crystal & space group & case & method & result \\
\hline
tetragonal LaAl4 & I4/mmm, #139 & cell parameters taken from SrAl4 & DFT-PBEsol & density of states within about 0.2 eV of the Fermi level 0.520 states/eV per atom \\
monoclinic NbMoS3 & P2_1/m, #11 & +0.75% [001]/[010] shear strain & PW91 & density of states within about 0.2 eV of the Fermi level 0.352 states/eV per atom \\
rhombohedral SnCd4S4Se & R3m, #160 & cell parameters taken from SnGe4S4Se & DFT (LDA) & density of states within about 0.2 eV of the Fermi level 0.123 states/eV per atom \\
hcp Cu & P6_3/mmc, #194 & at 9 gigapascals & rSCAN & density of states within about 0.2 eV of the Fermi level 0.293 states/eV per atom; mean Fermi velocity 10.74 10⁵ m/s \\
GeAs2S2Te2 & I-4m2 & - & DFT-PBE & density of states within about 0.2 eV of the Fermi level 0.360 states/eV per atom \\
AgFeO2 & R-3m & +3% uniaxial strain along [1-100] & DFT-PBE & density of states within about 0.2 eV of the Fermi level 0.769 states/eV per atom; mean Fermi velocity 1.221 10⁵ m/s; spin polarisation near the Fermi level -92.20 %; largest spin moment on one atom 0.937 μB \\
orthorhombic LaAu & Cmcm, #63 & biaxially strained by +1% in the (001) plane & DFT-PBEsol & density of states within about 0.2 eV of the Fermi level 0.741 states/eV per atom; mean Fermi velocity 4.367 10⁵ m/s; energy relative to the unstrained cell 1.222 meV/atom; mean in-plane stress, positive in tension 0.715 GPa \\
Re3Se5Te & - & two-dimensional structure & DFT-PBEsol & density of states within about 0.2 eV of the Fermi level 0.314 states/eV per atom \\